{"formula": "RhCl(CO) adsorbed on Si-terminated MnP-type RhSi(011) (axes b < a < c) precovered with 3.8 Cl per nm²", "case": "1.58 nm² cell", "xc": "rev-vdW-DF2", "shortest Rh–Si bond length between adsorbate and surface [Å]": 2.27, "shortest rhodium-rhodium bond from adsorbate to surface [Å]": 2.69, "shortest Cl–Rh bond length between adsorbate and surface [Å]": 2.58, "d(Rh–C) in the adsorbate [Å]": 1.88, "d(C–O) in the adsorbate [Å]": 1.15, "d(Rh–Cl) in the adsorbate [Å]": 2.37}
{"formula": "Rh(C₂H₄)₂(acac) on Rh(211) with 4.5 Si atoms nm⁻² preadsorbed", "case": "1.78 nm² cell, acac: acetylacetonate", "xc": "rev-vdW-DF2", "shortest Rh–Si bond length between adsorbate and surface [Å]": 2.28, "shortest C–Si bond length between adsorbate and surface [Å]": 1.91, "shortest C–Rh bond length between adsorbate and surface [Å]": 2.11, "shortest O–Si bond length between adsorbate and surface [Å]": 1.74, "shortest O–Rh bond length between adsorbate and surface [Å]": 2.19, "r_max(Rh–C), adsorbate-internal bonds [Å]": 2.22}